Computed values

[transition-state theory on optB88-vdW//r2SCAN+rVV10] bare Cu(111), reaction CoCp(CO)2 → Co(C5H5)(CO)* + CO* (CoCp(CO)2 = dicarbonyl(cyclopentadienyl)cobalt) at a full inhibitor layer of butanethiol (bound by BuSH → C4H9S* + ½ H2; 6.1 per nm²), less one molecule per cell,, 1.48 nm² cell, gas at 10 Pa (remark: not checked against measurements; the product can fall back, so it assumes a further step that takes 1 s; the top may be a constrained point on the way into the layer; with estimated vibrations): log10 of the net rate per site in s⁻¹, ignoring competing reactions (150 °C) = -29.2, log10 of the net rate per site in s⁻¹, ignoring competing reactions (250 °C) = -26.2, log10 of the net rate per site in s⁻¹, ignoring competing reactions (350 °C) = -24.1
[transition-state theory on ωB97M-V//r2SCAN+rVV10] a-SiO2 (4.1 OH/nm²), reaction [C7H5O2]* + MoO2Cl2 → Cl* + [C7H5O2]MoO2Cl at a full inhibitor layer of benzoic acid (bound by PhCOOH + OH* → C7H5O2* + H2O; 3.4 per nm²), supercell area 1.45 nm², p_gas = 10 Pa (remark: not checked against measurements; a higher saddle may lie on the way; from a constrained structure, not a true saddle; one patch of a glass that a learned potential made; the slab has a lower form; with estimated vibrations): Arrhenius activation energy of the reaction from the adsorbed state (400 °C) = 1.42 eV
[rev-vdW-DF2//r2SCAN+rVV10] clean W(110) surface, reaction Mo(cht)(CO)3 → Mo(cht)(CO)2* + CO* (Mo(cht)(CO)3 = tricarbonyl(cycloheptatriene)molybdenum) at a full inhibitor layer of butanethiol (bound by BuSH → C4H9S* + ½ H2; 6.1 per nm²), simulation cell cross-section 1.48 nm² (remark: not checked against measurements; from a constrained structure, not a true saddle; the inhibitors move aside, over an unknown barrier): transition-state energy (relative to the separated reactants) = 7.97 eV, shift of the transition-state energy by the inhibitor (inhibited less uninhibited surface, each at its best site) = 13.19 eV
[transition-state theory on r2SCAN+rVV10] bare a-HfO2, tricarbonyl(trimethylenemethane)ruthenium adsorbed on a full inhibitor layer of butanethiol (bound by BuSH → C4H9S* + H*; 0.8 per nm²), simulation cell cross-section 1.19 nm² (remark: not checked against measurements; one patch of a glass that a learned potential made; with estimated vibrations): Arrhenius activation energy of molecular desorption (250 °C) = 1.12 eV, log10 of the prefactor of molecular desorption in s⁻¹ (250 °C) = 17.0, log10 of the rate constant of molecular desorption in s⁻¹ (150 °C) = 3.7, log10 of the rate constant of molecular desorption in s⁻¹ (250 °C) = 6.3, log10 of the rate constant of molecular desorption in s⁻¹ (350 °C) = 8.0
[optB88-vdW//r2SCAN+rVV10] pristine (100) surface of TiN, Mo(CO)6 adsorbed on a full inhibitor layer of diethyl sulfide (bound by Et2S → C2H5S* + C2H5*; 2.2 per nm²), simulation cell cross-section 1.78 nm² (remark: not checked against measurements): molecular adsorption energy (negative if bound) = -1.12 eV
[transition-state theory on optB88-vdW//r2SCAN+rVV10] bare Mo(110), reaction MoO2Cl2 → MoO2Cl* + Cl* at a full inhibitor layer of butyltrihydroxysilane (bound by Si(nBu)(OH)3 → SiC4H11O3* + ½ H2; 5.2 per nm²), 1.54 nm² cell, gas at 10 Pa (remark: not checked against measurements; from a constrained structure, not a true saddle; includes a rearrangement of the surface; the adsorbed precursor is ionized, so this holds only at about one per cell; the inhibitors move aside, over an unknown barrier; the product can fall back, so it assumes a further step that takes 1 s; the reference layer relaxed to a lower form; the top may be a constrained point on the way into the layer; with estimated vibrations): log10 of the net rate per site in s⁻¹, ignoring competing reactions (250 °C) = -21.2, log10 of the net rate per site in s⁻¹, ignoring competing reactions (400 °C) = -19.6, log10 of the net rate per site in s⁻¹, ignoring competing reactions (550 °C) = -18.6
[transition-state theory on rev-vdW-DF2//r2SCAN+rVV10] clean Ru(0001) surface, reaction Hf(NMe2)4 → Hf(NMe2)3* + NMe2* (Hf(NMe2)4 = tetrakis(dimethylamido)hafnium) at a full inhibitor layer of octylphosphonic acid (bound by OctPO3H2 → PC8H18O3* + ½ H2; 5.7 per nm²), supercell area 1.57 nm², p_gas = 10 Pa (remark: not checked against measurements; a structure isn't fully relaxed; a surface atom is drawn up, over an unknown barrier; from a constrained structure, not a true saddle; the final products' energy is unknown; with estimated vibrations): log10 of the net rate per site in s⁻¹, ignoring competing reactions (150 °C) = -88.0, log10 of the net rate per site in s⁻¹, ignoring competing reactions (250 °C) = -72.4, log10 of the net rate per site in s⁻¹, ignoring competing reactions (350 °C) = -61.8
[r2SCAN+rVV10] hydroxylated wurtzite ZnO(0001), with 5.6 bridging OH per nm², reaction Hf(NEtMe)4 → Hf(NEtMe)3* + NEtMe* (with further changes of bonds; Hf(NEtMe)4 = tetrakis(ethylmethylamido)hafnium), 1.08 nm² cell (remark: not checked against measurements; other bonds change too; the polar slab has an unscreened field): reaction energy (from the separated reactants to the adsorbed products, with the surface annealed) = -3.84 eV
[r2SCAN+rVV10] amorphous Si3N4 with 4.3 NH2 and 4.3 NH per nm², bis(ethylcyclopentadienyl)ruthenium adsorbed on a full inhibitor layer of octylphosphonic acid (bound by OctPO3H2 + NH2* → PC8H18O3* + NH3; 4.3 per nm²), less one molecule per cell,, 1.16 nm² cell (remark: not checked against measurements; one patch of a glass that a learned potential made; the reference layer relaxed to a lower form; the slab has a lower form): molecular adsorption energy (negative if bound) = -0.60 eV
[transition-state theory on optB88-vdW//r2SCAN+rVV10] (0001) surface of wurtzite CoO bearing 5.7 bridging OH groups per square nanometre, representing cobalt native oxide, reaction [C4H9O3P]H* + MoCl5 → [C4H9O3P]MoCl4* + HCl at a full inhibitor layer of butylphosphonic acid (bound by BuPO3H2 → PC4H10O3* + H*; 2.8 per nm²), supercell area 1.40 nm², p_gas = 10 Pa (remark: not checked against measurements; an unconfirmed saddle; its electronic state is in doubt; this method nearly closes the oxide's gap; with estimated vibrations): Arrhenius activation energy of the reaction from the adsorbed state (400 °C) = 0.63 eV, log10 of the rate constant of the reaction from the adsorbed state in s⁻¹ (400 °C) = 8.5, log10 of the reaction probability per collision (400 °C) = 0.0
[transition-state theory on r2SCAN+rVV10] bare cubic TaN(100), distorted, reaction MoCl5 → MoCl4* + Cl* at a full inhibitor layer of bis(dimethylamino)dimethylsilane (bound by SiMe2(NMe2)2 → SiC4H12N* + C2H6N*; 1.3 per nm²), supercell area 1.54 nm², p_gas = 10 Pa (remark: not checked against measurements; its electronic state is in doubt; the ideal slab's distortion is peculiar to this cell; with estimated vibrations): Arrhenius activation energy of the reaction from the adsorbed state (400 °C) = 1.34 eV, log10 of the prefactor of the reaction from the adsorbed state in s⁻¹ (400 °C) = 13.2, log10 of the rate constant of the reaction from the adsorbed state in s⁻¹ (400 °C) = 3.1, log10 of the reverse rate constant in s⁻¹ (400 °C) = 7.0, log10 of the forward rate per site in s⁻¹, ignoring the reverse reaction (400 °C) = 3.1
[r2SCAN+rVV10] OH-terminated disordered RuO2 layer on Ru(0001) at 3.8 OH/nm², modelling native ruthenium oxide, MoCl5 adsorbed on a full inhibitor layer of aniline (bound by aniline + OH* → C6H6N* + H2O; 3.8 per nm²), less one molecule per cell,, simulation cell cross-section 1.57 nm² (remark: not checked against measurements; one patch of a glass that a learned potential made): molecular adsorption energy (negative if bound) = -1.62 eV
[rev-vdW-DF2//r2SCAN+rVV10] rutile SnO2(110) terminated by 4.7 terminal and 4.7 bridging OH groups per nm², reaction O-H* + MoO2Cl2 → O-MoOCl2(OH)*, simulation cell cross-section 1.29 nm² (remark: not checked against measurements; other bonds change too; sensitive to the slab's thickness; the product is barely a minimum): reaction energy (from the separated reactants to the adsorbed products) = -0.54 eV
[transition-state theory on HSE06-D3(BJ)//r2SCAN+rVV10] amorphous WO3 with 4.1 OH/nm² (model of the native oxide on W), H2O adsorbed on a full inhibitor layer of ethanol (bound by EtOH + OH* → C2H5O* + H2O; 3.4 per nm²), simulation cell cross-section 1.46 nm² (remark: r2SCAN+rVV10 missed its lab check on layers' densities and losses; one patch of a glass that a learned potential made): Arrhenius activation energy of molecular desorption (250 °C) = 0.38 eV, log10 of the rate constant of molecular desorption in s⁻¹ (150 °C) = 12.0, log10 of the rate constant of molecular desorption in s⁻¹ (250 °C) = 12.8
[transition-state theory on r2SCAN+rVV10] clean Ta(110) surface, bis(ethylcyclopentadienyl)ruthenium adsorbed, supercell area 1.23 nm², p_gas = 10 Pa (remark: the adsorbed molecule has a nearly broken bond): log10 of the equilibrium fractional coverage by the intact molecule, ignoring reactions (250 °C) = 0.0
[HSE06-D3(BJ)//r2SCAN+rVV10] bare amorphous Al2O3, reaction [C6H5N]H* + Ru(EtCp)2 → [C6H5N]Ru(EtCp)* + EtCpH (Ru(EtCp)2 = bis(ethylcyclopentadienyl)ruthenium) at a full inhibitor layer of aniline (bound by aniline → C6H6N* + H*; 2.7 per nm²), less one molecule per cell,, 1.11 nm² cell (remark: not checked against measurements; one patch of a glass that a learned potential made): transition-state energy (relative to the separated reactants) = 2.57 eV, reaction energy (from the separated reactants to the adsorbed products) = 1.33 eV, reaction energy (from the separated reactants to the separated products) = 1.92 eV
[transition-state theory on rev-vdW-DF2//r2SCAN+rVV10] amorphous MoO3 with 4.1 OH per nm² (a model of molybdenum's native oxide), reaction Ru(EtCp)2 → C14H17Ru* + H* (by C-H scission; Ru(EtCp)2 = bis(ethylcyclopentadienyl)ruthenium) at a full inhibitor layer of bis(dimethylamino)dimethylsilane (bound by SiMe2(NMe2)2 + H* → SiC4H12N* + C2H7N; 2.0 per nm²), 1.46 nm² cell, gas at 10 Pa (remark: not checked against measurements; a structure isn't fully relaxed; from a constrained structure, not a true saddle; one patch of a glass that a learned potential made; with estimated vibrations): Arrhenius activation energy of the reaction from the adsorbed state (250 °C) = 1.79 eV, log10 of the rate constant of the reaction from the adsorbed state in s⁻¹ (250 °C) = -3.7, log10 of the forward rate per site in s⁻¹, ignoring the reverse reaction (250 °C) = -12.3